First-principles data

When the Y-Rh-Ga compound YRh<sub>2</sub>Ga<sub>2</sub> (P4/nmm) is calculated with PET-OMAD-S (machine-learned potential) (remark: without LO-TO splitting), the top zone-centre optical mode is 275 cm⁻¹.

We ran MEAM (force field) on the Ca-Mg compound Ca<sub>3</sub>Mg<sub>4</sub> (P6<sub>3</sub>/m) (remark: without LO-TO splitting) and found that its top zone-centre optical mode is 213 cm⁻¹.

We ran PET-OMat-S (machine-learned potential) on zirconium tantalum silicide (ZrTaSi) (I4/mmm) (remark: without LO-TO splitting) and found that its top zone-centre optical mode is 338 cm⁻¹.

When the Cu-Al compound CuAl<sub>8</sub> (I4/mmm) is calculated with DFT (PBEsol) (remark: without LO-TO splitting), the top zone-centre optical mode is 318 cm⁻¹.